{"formula": "Ge2Sb2Te", "case": "two-dimensional (2D) nanosheet", "xc": "DFT (PBEsol)", "calculated band gap [eV]": 0.0}
{"formula": "W2SeTe3", "sg": "P3m1", "xc": "DFT (r2SCAN)", "calculated band gap [eV]": 0.5}
{"formula": "Cs2WCl6", "sg": "Fm-3m", "case": "on the lattice of Rb2WCl6", "xc": "DFT (PBE)", "calculated band gap [eV]": 0.0}
{"formula": "CsO", "sg": "Immm", "case": "+3% uniaxial strain along [001], other dimensions held", "xc": "HSE06@PBE", "calculated band gap [eV]": 3.4}